Na2SrSe2 (P-3m1) / the Wannier-Mott model (on r2SCAN's masses and permittivity) (remark: by the Wannier-Mott model) / theoretical excitonic binding energy entering the optical bandgap: 0.16 eV
Ti5Se3S3Cl8 (P3) / r2SCAN+rVV10 / formation energy: -1.64 eV/atom
USi2B2 (C2/m) / r2SCAN meta-GGA / volume per atom: 13.1 Å^3/atom
LaScSe3 (Pnma) / r2SCAN+rVV10 / formation energy: -2.19 eV/atom